Simulation summary

* OH-covered β-Ga2O3(010) (terminal hydroxyl density 5.8 nm⁻², bridging hydroxyl density 5.8 nm⁻²), surface Ga atom (bonded to 4 O, and to O of the adsorbate; 1.9 Å below the adsorbate-free surface's top heavy atom) beside the adsorbed product of the step OH* + H2O2 → OOH* + H2O, at a coverage of 0.73/nm²: r2SCAN ΔSCF on r2SCAN+rVV10 geometries (remark: its lab check passed, but had no case like this; the product may have lower forms) EB(Ga 2p3/2) − EB(substrate Ga 2p3/2) 0.04 eV, initial-state term of ΔEB(Ga 2p3/2) relative to the substrate line -0.05 eV, ΔBE_final(Ga 2p3/2) vs. substrate peak 0.09 eV